DFT (r2SCAN) predicts that Hf2GeO6 [C2/c] has a calculated band gap of 4.70 eV.
hybrid DFT (HSE06) gives RbAg2BS3 [Pmmn] a calculated band gap of 2.08 eV.
DFT (PBE) predicts that Fe6SiP2 [P-62m] has a calculated band gap of 0.00 eV.
DFT (r2SCAN) predicts that Sc5NiTl2Sn [Cmcm] has a calculated band gap of 0.00 eV.
hybrid DFT (HSE06) predicts that CsSnF3 [Cmcm] has a calculated band gap of 3.39 eV.
hybrid DFT (HSE06) predicts that Li2Mn3O4 [P-4] has a calculated band gap of 2.66 eV.
r2SCAN+U predicts that Cr2VF6 [C2] has a calculated band gap of 1.73 eV.
hybrid DFT (HSE06) predicts that BiGaO3 [Cm] has a calculated band gap of 3.25 eV.